First-principles data

| compound | space group | method | remark | highest zone-center phonon [cm-1] |
|---|---|---|---|---|
| KBi3O6 | R3, rhombohedral | DFT-r2SCAN | without LO-TO splitting | 595 |
| half-Heusler FeTiTe | - | DFT-r2SCAN | without LO-TO splitting | 268 |
| Cs2K8U5O20 | I4/m, tetragonal | r2SCAN+rVV10 | without LO-TO splitting | 803 |
| La2BiO4Br | P4mm, tetragonal | DFT-r2SCAN | without LO-TO splitting | 515 |